DFT results

When an O atom (bonded to 1 In, 1 Ga and 1 Zn; 3.68 Å from the defect) at interstitial H (charge +1; as a hydroxyl; nearest metals In at 2.6 Å, In at 2.6 Å, Zn at 3.7 Å, Zn at 3.7 Å and Zn at 3.8 Å) in InGaZnO4 (amorphous, low density, 4.75 g/cm³) is calculated with r2SCAN meta-GGA (remark: not checked against measurements; a learned potential made the glass; without the cell's charged background, about 0.2 eV higher per unit of positive charge; with the core hole its sign may differ), the initial-state contribution to the O 1s binding energy shift from the average over O atoms in the defect-free film is 0.11 eV and the defect-induced initial-state shift in the O 1s binding energy of the same atom is -0.04 eV.